Computed values

compound, system, functional, remark, γ_surf [J/m2]
hP6-tungsten diboride, "(101̄0) surface, 10.1 Å film", DFT (LDA), doubtful: it includes the strain energy of another functional's geometry, 3.49